Calculated properties

Sr₆ScGa(BO₃)₆(10-10) slab in R-3
functional: DFT (r2SCAN)
surface formation energy: 1.12 J m-2